single interstitial Rh atom in a-GeS2, mean over cells' lowest sites | r²SCAN (remark: not checked against measurements; a learned potential made the glass; the guest binds to a flaw of the glass in some cells; an electronic state is unsure; charge or spin leaves the guest in some cells; inside a band) | ε(+2/+3) − Ev -0.60 eV | ε(+1/+2) − Ev -0.51 eV
InAl3P4 [P-43m], Mo on Al's site, an ordered alloy | DD-RSH-CAM | ZPL energy for electron capture by the +1 charge state 1.31 eV | Franck–Condon shift for electron capture at charge +1 0.23 eV | mean phonon energy ħω for electron capture at q = +1 38 meV | lower bound on the Huang–Rhys factor S for electron capture in charge state +1 6.0 | classical barrier height Eb for radiationless electron capture at defect charge +1 1.26 eV | emission peak energy for radiative electron capture in charge state +1 1.08 eV
zero-bias junction of FE Hf0.5Zr0.5O2(001) (Pca2_1) with Ti-terminated TiN(111) on both sides, 8 cation planes thick, ordered alloy, rock-salt TiN strained to fit the film, abrupt single-domain model, polarization counted from cubic fluorite, with Nb in place of all the outermost cations and 1/2 O added for each outermost cation at its top interface, at the bottom electrode | PBEsol on r2SCAN+rVV10 geometries (remark: the same calculation in r2SCAN+rVV10 missed its lab check; includes any change in the interface's bonding) | Φn(P away from electrode) − Φn(P toward electrode) 0.55 eV
initially adsorbate-free Al(111) slab with F added at an areal density of 10.9 nm⁻², recoil ejection of AlF from the surface, kick along the outward normal to the group AlF as a whole with ligands that it shared with its neighbours, which has 6 Al-Al and 1 F-Al bonds to the surface and whose Al lies 4.28 Å below the highest atom, 0.83 nm² cell at 0 K, one trajectory after a recoil of 4.375 eV | r2SCAN molecular dynamics | ΔPE at 220.71 fs 3.25 eV | ΔPE at 282.82 fs 3.46 eV | ΔPE at 351.47 fs 3.25 eV | ΔPE at 429.93 fs 3.34 eV
surface-hydroxylated m-ZrO2(-111) (4.5 OH_br/nm²), N atom (bonded to 3 H, and to Zr of the surface; donating an H bond to O) of intact adsorbed NH3, coverage 0.75 per nm² | PBEsol ΔSCF on r2SCAN+rVV10 geometries (remark: its lab check passed, but had no case like this; a bond of the surface opens) | N 1s core ionization energy (relative to the vacuum level of the surface with no adsorbate, calibrated using one experimental peak) 404.30 eV
the gas-phase dissociative ionization e⁻ + W(CO)4(NMe3) → W(CO)4 + NMe3⁺ + 2 e⁻ | PBE0-D3(BJ)//ωB97X-D3(BJ) (remark: not checked against measurements) | Eth (thermochemical, 0 K) 9.29 eV
InAlP2 [P-4m2], H on P's site | r2SCAN with HSE06 band edges | most positive stable charge 2 e
a-In–Ga–Zn–O with cation ratio In:Ga:Zn = 3:1:1, nearest metal to an H on metal at interstitial H (charge -1) | r2SCAN ΔSCF (remark: not checked against measurements; a learned potential made the glass; some sites include a lasting rearrangement of the glass; most sites probably have a lower form) | 1-standard-deviation spread of the Zn 2p XPS chemical shift over the 11 sites at which that atom is zinc 0.15 eV
GeO2/Ge(001) system with nitrogen incorporation, Ge dangling bond (backed by three O) with P in place of the Ge (charge 0; 5.1 Å into the amorphous GeO2 from the interface; nearest its centre are P at 0.0 Å, O at 1.6 Å and O at 1.6 Å) in a stack | PBEsol on HSE06 geometries (remark: atoms' shifts narrowly missed their lab check; one small model of the interface) | defect-induced O 1s BE shift in the initial-state approximation (one atom, 4.0 Å from the defect center) 0.05 eV | defect-induced N 1s BE shift in the initial-state approximation (one atom, 4.1 Å from the defect center) 0.03 eV
oxygen interstitial in a-In2O3, at a site where it rests at charge 0 as a peroxide ion, with O bonded to In at 2.16 Å, In at 2.22 Å, and O bonded to In at 2.11 Å, In at 2.33 Å, In at 2.53 Å | HSE06 (relaxed in HSE06) (remark: a learned potential made the glass; not checked against measurements, and a related check on crystals missed; one site in one model) | effective U of the defect -0.61 eV
a-In–Ga–Zn–O with cation ratio In:Ga:Zn = 1:4:1, H atom (neighbours Ga at 1.75 Å (which has 4 O), In at 1.95 Å (4 O); nearest O at 2.61 and 2.79 Å) at an O vacancy holding one H (charge +1; as H on metal; the missing O was bonded to 1 In, 1 Ga and 1 Zn; nearest metals Ga at 1.9 Å, In at 2.2 Å, Zn at 2.2 Å, Ga at 3.4 Å and Ga at 3.6 Å) | HSE06 on r2SCAN geometries (remark: such values missed their lab check, which had only other elements; a learned potential made the glass) | electric quadrupole coupling constant C_Q of the ²H nucleus 0.063 MHz | η (EFG) 0.21
gallium nitride, O on the N site next to a N vacancy, charge +1, spin 1/2, about Cs symmetry, nucleus: O with 4 Ga at 1.97 to 2.10 Å, part of the defect, 2.1 Å from the atom with the most spin | DD-PBE0 on HSE06 geometries | ¹⁷O isotropic hyperfine coupling constant -108 MHz | ¹⁷O anisotropic hfi parameter (A∥ − a)/2 -8.63 MHz | ¹⁷O quadrupole coupling constant 1.25 MHz | Voronoi spin population of the atom 0.071 electrons
amorphous In-Ga-Zn oxide (In:Ga:Zn = 2:3:1), In atom (with a share of the trapped electrons; neighbours O at 2.16, 2.21, 2.22, 2.30 and 2.38 Å; nearest metal Ga at 2.72 Å; 2.41 Å from the defect) at an O vacancy (charge 0; the missing O was bonded to 2 In and 1 Ga; nearest metals Ga at 1.5 Å, In at 2.4 Å, In at 2.5 Å, Zn at 2.9 Å and Ga at 2.9 Å) | r²SCAN (remark: not checked against measurements; a learned potential made the glass; with the core hole its sign may differ) | initial-state contribution to the In 1s binding energy shift from the average over In atoms in the defect-free film -0.18 eV | initial-state In 1s core-level binding energy shift relative to the same atom in the defect-free structure 0.05 eV
tantalum disilicide [P6222], freestanding (10-10) thin film (t = 1.61 nm), 23 atomic layers, both faces Si-terminated and cut 0.66 Å above the next Si layer | RPBE on rescaled r2SCAN geometries (remark: this method missed its lab check on elements' work functions) | work function Φ 4.33 eV
equiatomic iron-cobalt [Pm-3m], in shear on (110) along [001], other stresses relaxed | GGA-PBEsol (remark: past the first instability in PBEsol) | total magnetization per 2-atom cell under 21% shear strain 4.49 μB | total magnetization per 2-atom cell under 24.5% shear strain 4.48 μB | total magnetization per 2-atom cell under 28% shear strain 4.46 μB | total magnetization per 2-atom cell under 31.5% shear strain 4.41 μB
Hf0.5Zr0.5O2 on Si(001) with an interfacial SiO2 layer, Zr atom (bonded to 6 O at 1.96 to 2.17 Å; 2.6 Å from the defect's centre; 0.2 Å into the amorphous SiO2 from the SiO2/Hf0.5Zr0.5O2 interface nearest the channel's lower face) at an O vacancy (charge 0; 0.8 Å into the amorphous SiO2 from the SiO2/Hf0.5Zr0.5O2 interface nearest the channel's lower face) in a stack | r2SCAN ΔSCF on HSE06 geometries (remark: atoms' shifts narrowly missed their lab check; one small model of the interface; atoms move off their sites; a final state kept from drawing electrons into an empty level; includes this model's interface dipole) | Zr 3d binding energy shift relative to the average inside the defect-free amorphous Hf0.5Zr0.5O2 0.06 eV
amorphous InGaZnO4 with 6.9 OH/nm², band of the Ti-Cl stretch of Cl bonded to Ti (mixed with the Ti-Cl stretch of Cl bonded to Ga and Ti; Zn-O stretch of OH bonded to two Zn; the lower in wavenumber of 2 such; one mode per cell) at the reacting site after the step O-H* + TiCl4 → O-TiCl3* + HCl, 1.2 nm² cell | r2SCAN+rVV10 (remark: not checked against measurements; one small patch, and a learned potential made the glass; the product may have lower forms; less sure, as it couples to atoms that were held) | IR intensity per cell with the field normal to the surface 24 km/mol
a-In–Ga–Zn–O with cation ratio In:Ga:Zn = 3:2:1, O atom (bonded to 2 Ga and 1 Zn; 2.65 Å from the defect) at an O vacancy holding one H (charge -1; as H on metal; the missing O was bonded to 2 In, 1 Ga and 1 Zn; nearest metals Ga at 2.1 Å, In at 2.1 Å, Zn at 2.5 Å, In at 2.5 Å and In at 3.6 Å) | HSE06 on r2SCAN geometries (remark: such values missed their lab check; a learned potential made the glass; metals trap two of the electrons, and in HSE06 such forms are almost never as stable as charge +1; includes a lasting rearrangement of the glass) | nuclear quadrupole coupling constant C_Q of ¹⁷O 3.43 MHz
Th diffusion along the coincidence interface of Ir(111) with Si-terminated 3C-SiC(111), matched at 4:3 surface cells, rotated by 30°, SiC strained by 1.9% and 1.9% | RPBE (remark: the same calculation in r2SCAN missed its lab check; an idealized interface) | E_seg relative to the most stable bulk Ir site (negative = bound) -1.65 eV
CdTe [F-43m], in shear on (110) along [001], other stresses relaxed | r²SCAN (remark: past the peak, where the crystal may have given way) | shear stress based on instantaneous area at a shear strain γ of 25.8% 1.20 GPa
bare ZnO(10-10) in the wurtzite structure, ordered monolayer of C6H6O (R-OH → RO* + H*, R = phenyl, H* on a surface anion) | BEEF-vdW on rev-vdW-DF2 geometries (remark: this kind of calculation missed its lab check) | packing density with the lowest energy per molecule among 2.39, 2.98 and 3.98 2.98 molecules/nm²
N-vacancy–2H complex near the interface of a Si3N4 overlayer on Si(001), 2.1 Å into the amorphous Si3N4 from interface 1 | HSE (remark: one site in one model) | total spin magnetisation in charge state 0 1 μB | peak single-atom spin from Hirshfeld population analysis, on Si, in the 0 charge state 0.52 μB
pristine (0001) surface of hexagonal La2O3, ordered monolayer of the carboxylic acid C5H10O2 (R-COOH → RCOO* + H*, R = butyl, H* on a surface anion) | BEEF-vdW on rev-vdW-DF2 geometries (remark: not checked against measurements; a small difference, which magnifies errors; at one density or more, includes a rearrangement of the surface) | energy change per molecule added on taking the packing density from 2.99 to 3.74 per nm² (negative if energy is released) -1.6 eV | energy change per molecule added on taking the packing density from 3.74 to 4.99 per nm² (negative if energy is released) -0.8 eV
TaH3Cl2 + BH3 → TaH4Cl + BH2Cl (gas-phase ligand exchange) | ωB97X-D3(BJ) | r(Ta–Cl) of the reacting bond in the first reactant 2.26 Å | first-reactant Mayer bond order for the Ta–Cl bond that undergoes reaction 1.21 | net charge on the Ta atom in reactant 1 by Hirshfeld partitioning 0.52 e | length of the reacting B–H bond in the second reactant 1.20 Å | MBO of the reacting B–H bond in reactant 2 0.98 | q_Hirshfeld(B) in reactant 2 0.18 e